With r²SCAN+U, we obtain for monoclinic O8V3Zn (P2_1/m, #11) an electron effective mass m* of 3.90 m0.
Calculations on monoclinic AuNb2Se6 (C2/m, #12) with r²SCAN+rVV10 yield an Au–Se nearest-neighbor distance of 2.51 angstrom and a Nb–Se nearest-neighbor distance of 2.61 angstrom.
Calculations on LuSeI (Pmmn) with DFT-HSE06 yield a calculated lowest direct bandgap of 2.97 eV, a calculated E_gap with SO coupling of 2.73 eV and a calculated direct gap E_g,dir with spin-orbit coupling included of 2.73 eV.
Calculations on triclinic C7H5AlCl2O2 (P-1, #2) with r²SCAN+rVV10 yield a ΔE_hull of 166 meV per atom, a cohesive energy per atom of 5.22 eV atom⁻¹ and a ρ of 1.66 g cm⁻³.
Calculations on cubic Nb2TaZr (Fm-3m, #225) with DFT-r2SCAN yield a C_abs/V of a small sphere in water (400–700 nm) of 18 μm²/μm³ and a C_abs/V of a small sphere in water (700–1350 nm) of 2.8 μm²/μm³.
With DFT-r2SCAN, we obtain for orthorhombic BaPdSn4 (Cmcm, #63) a volume of 26.9 A^3/atom.
Calculations on tetragonal beryllium selenide (P4_2/mnm, #136) with DFT-HSE06 yield a calculated lowest direct bandgap of 4.28 eV, a calculated E_gap with SO coupling of 3.60 eV and a calculated direct gap E_g,dir with spin-orbit coupling included of 4.13 eV. Measurements on BeSe (F-43m) find a band gap of 4.2 eV. Measurements on BeSe (zincblende, F-43m) find a smallest direct gap of 5.5 eV (direct gap at zone centre).
Calculations on orthorhombic KS3Tl (Cmc2_1, #36) with r²SCAN+rVV10 yield an electron DOS effective mass of 0.71 m0, a conduction-band effective DOS at 300 K of 1.5e+19 per cm³, an energy separation between the two lowest conduction bands of 0.78 eV, an effective hole mass of 1.0 m0, a hole density-of-states effective mass of 2.3 m0 and a N_V (300 K) of 8.8e+19 per cm³.